Simulation summary

r²SCAN+U predicts that the Vac_{Mo}⁰ defect in double perovskite Ba₂MnMoO₆ has a change in total supercell magnetisation on introducing a vacancy of 0.00 Bohr magnetons. r²SCAN+rVV10 predicts that the Vac_{Te}⁰ defect in TlSbTe₂ in R3̄m has a change in total supercell magnetisation on introducing a vacancy of 0.00 Bohr magnetons. r²SCAN predicts that the Vac_{Se}⁰ defect in LiAsSe₂ in Cc has a change in total supercell magnetisation on introducing a vacancy of 0.00 Bohr magnetons. r²SCAN+U predicts that the Vac_{Mn}⁰ defect in Mn₃TeO₆ in R3̄ has a change in total supercell magnetisation on introducing a vacancy of 3 Bohr magnetons. r²SCAN gives the Vac_{O}⁰ defect in Na₂Ti₃O₇ in P2₁/m a change in total supercell magnetisation on introducing a vacancy of 2 Bohr magnetons. r²SCAN+U gives the Vac_{Mn}⁰ defect in MgMn₃O₄ in Pm3̄m a change in total supercell magnetisation on introducing a vacancy of 3 Bohr magnetons. r²SCAN predicts that the Vac_{In}⁰ defect in Rh₂InTe in P2₁/c has a change in total supercell magnetisation on introducing a vacancy of 0.00 Bohr magnetons. r²SCAN gives the Vac_{Tb}⁰ defect in TbPO₄ in P2₁/c (remark: 4f moments left out) a change in total supercell magnetisation on introducing a vacancy of 1 Bohr magnetons. r²SCAN+rVV10 predicts that a neutral Rh vacancy in MnRh3 in Pm-3m has a change in total supercell magnetisation on introducing a vacancy of 0.00 Bohr magnetons. r²SCAN predicts that the Vac_{N}⁰ defect in LaHfN₂ in R3̄m has a change in total supercell magnetisation on introducing a vacancy of 0.00 Bohr magnetons. r²SCAN+rVV10 predicts that the Vac_{Cd}⁰ defect in ordered Mg₀.₅Cd₀.₂₅Zn₀.₂₅Se in I4̄2m has a change in total supercell magnetisation on introducing a vacancy of 2 Bohr magnetons. r²SCAN predicts that the Vac_{Nb}⁰ defect in ilmenite-type LiNbO₃ has a change in total supercell magnetisation on introducing a vacancy of 1 Bohr magnetons. r²SCAN+U predicts that the Vac_{Mn}⁰ defect in Ag₂MgMnO₄ in P2/m has a change in total supercell magnetisation on introducing a vacancy of 6.45 Bohr magnetons. r²SCAN gives the Vac_{Mg}⁰ defect in clinoenstatite-type MgGeO₃ a change in total supercell magnetisation on introducing a vacancy of 0.00 Bohr magnetons. r²SCAN gives the Vac_{Mn}⁰ defect in ZrMnGe in Pnma a change in total supercell magnetisation on introducing a vacancy of 4.04 Bohr magnetons. r²SCAN gives the Vac_{O}⁰ defect in Ca₄Ru₆O₁₉ in I23 a change in total supercell magnetisation on introducing a vacancy of 1.19 Bohr magnetons. r²SCAN predicts that the Vac_{Fe}⁰ defect in Fe₂MnSi in Fm3̄m has a change in total supercell magnetisation on introducing a vacancy of 0.27 Bohr magnetons. HSE predicts that the Vac_{O}⁰ defect in HfSnO₄ in Cmmm has a change in total supercell magnetisation on introducing a vacancy of 0.00 Bohr magnetons. r²SCAN gives the Vac_{Cu}⁰ defect in Cu₄Au₅ in I4/mmm a change in total supercell magnetisation on introducing a vacancy of 0.00 Bohr magnetons. HSE gives the Vac_{O}⁰ defect in lithium niobate-type MgTiO₃ a change in total supercell magnetisation on introducing a vacancy of 0.00 Bohr magnetons. r²SCAN+U gives the Vac_{Ni}⁰ defect in BaSrNiWO₆ in F4̄3m a change in total supercell magnetisation on introducing a vacancy of 0.00 Bohr magnetons. r²SCAN gives the Vac_{Mg}⁰ defect in Pr₄Mg₅Ge₆ in Cmc2₁ (remark: 4f moments left out) a change in total supercell magnetisation on introducing a vacancy of 0.00 Bohr magnetons. r²SCAN gives the Vac_{Tl}⁰ defect in Ho₅Tl₂Ga in I4/mcm (remark: 4f moments left out) a change in total supercell magnetisation on introducing a vacancy of 0.43 Bohr magnetons. r²SCAN predicts that a neutral Cu vacancy in Cu2ZnSiS4 in Pmn21 has a change in total supercell magnetisation on introducing a vacancy of 0.00 Bohr magnetons.